Compound  Symmetry  Method  Result
C13H9BrO  P-1  r2SCAN+rVV10  electrons per atom (filled shells, Br 4p) 5.0; band centre from the valence band top (filled shells, Br 4p) -2.13 eV
RbTl(SO4)2  R32  r2SCAN  electrons per atom (filled shells, Rb 4p) 6.0; band centre from the valence band top (filled shells, Rb 4p) -7.85 eV; electrons per atom (filled shells, Tl 6s) 0.7; band centre from the valence band top (filled shells, Tl 6s) -6.55 eV; electrons per atom (filled shells, Tl 6p) 0.7; band centre from the valence band top (filled shells, Tl 6p) -5.52 eV
SrCa3Zn8  P3m1  r2SCAN  electrons per atom (filled shells, Zn 3d) 10; band centre from the Fermi level (filled shells, Zn 3d) -7.31 eV
PbAlF5  I4/m  r2SCAN  electrons per atom (filled shells, Pb 6s) 1.9; band centre from the valence band top (filled shells, Pb 6s) -3.78 eV; electrons per atom (filled shells, Pb 6p) 0.6; band centre from the valence band top (filled shells, Pb 6p) -3.08 eV; electrons per atom (filled shells, Al 3p) 0.5; band centre from the valence band top (filled shells, Al 3p) -3.98 eV
Zn2(TeO3)Br2  Pccn  r2SCAN+rVV10  electrons per atom (filled shells, Br 4p) 5.6; band centre from the valence band top (filled shells, Br 4p) -1.32 eV; electrons per atom (filled shells, O 2p) 5.1; band centre from the valence band top (filled shells, O 2p) -3.16 eV
CsV2O5  P21/c  r2SCAN+U  electrons per atom (filled shells, Cs 5p) 6.0; band centre from the valence band top (filled shells, Cs 5p) -7.52 eV; electrons per atom (filled shells, V 3d) 3.0; band centre from the valence band top (filled shells, V 3d) -4.10 eV; electrons per atom (filled shells, O 2p) 4.8; band centre from the valence band top (filled shells, O 2p) -3.71 eV
Sr2ZnAs2  Cmc21  r2SCAN+rVV10  electrons per atom (filled shells, Zn 3d) 10; band centre from the valence band top (filled shells, Zn 3d) -7.10 eV; electrons per atom (filled shells, As 4s) 1.8; band centre from the valence band top (filled shells, As 4s) -10.14 eV; electrons per atom (filled shells, As 4p) 4.8; band centre from the valence band top (filled shells, As 4p) -1.78 eV
Cs3ErSc2Te6  C2/m  r2SCAN+rVV10  electrons per atom (filled shells, Te 5p) 4.9; band centre from the valence band top (filled shells, Te 5p) -1.90 eV
TiNiRhPt  Pmmm  r2SCAN  electrons per atom (filled shells, Ti 3d) 2.8; band centre from the Fermi level (filled shells, Ti 3d) -2.85 eV; electrons per atom (filled shells, Ni 3d) 8.8; band centre from the Fermi level (filled shells, Ni 3d) -1.99 eV; electrons per atom (filled shells, Rh 4d) 8.3; band centre from the Fermi level (filled shells, Rh 4d) -2.96 eV
Sr2Pd4Ga3Bi  P-4m2  r2SCAN  electrons per atom (filled shells, Bi 6s) 1.7; band centre from the Fermi level (filled shells, Bi 6s) -11.32 eV; electrons per atom (filled shells, Bi 6p) 3.5; band centre from the Fermi level (filled shells, Bi 6p) -3.26 eV
Ca3MgZn4  P4/mmm  r2SCAN  electrons per atom (filled shells, Zn 3d) 10; band centre from the Fermi level (filled shells, Zn 3d) -7.28 eV
GeSi2Se6  C2/c  r2SCAN+rVV10  electrons per atom (filled shells, Ge 4s) 1.3; band centre from the valence band top (filled shells, Ge 4s) -9.58 eV; electrons per atom (filled shells, Ge 4p) 2.2; electrons per atom (filled shells, Si 3p) 2.3; electrons per atom (filled shells, Se 4p) 4.4; band centre from the valence band top (filled shells, Se 4p) -2.50 eV
EuTc(PO4)2  C2/m  r2SCAN  electrons per atom (filled shells, P 3p) 1.0; band centre from the Fermi level (filled shells, P 3p) -7.95 eV; electrons per atom (filled shells, O 2p) 5.0; band centre from the Fermi level (filled shells, O 2p) -5.76 eV
ZrCoCuAl  F-43m  r2SCAN  electrons per atom (filled shells, Al 3p) 2.7; band centre from the Fermi level (filled shells, Al 3p) -3.17 eV
Mn(NH3)2I2  C2/m  r2SCAN+U+rVV10  electrons per atom (filled shells, Mn 3d) 5.2; band centre from the valence band top (filled shells, Mn 3d) -3.35 eV; electrons per atom (filled shells, N 2p) 4.4; band centre from the valence band top (filled shells, N 2p) -6.27 eV; electrons per atom (filled shells, H 1s) 0.5; band centre from the valence band top (filled shells, H 1s) -7.47 eV
LaNi5P3  Cmcm  r2SCAN  electrons per atom (filled shells, P 3p) 3.8; band centre from the Fermi level (filled shells, P 3p) -5.12 eV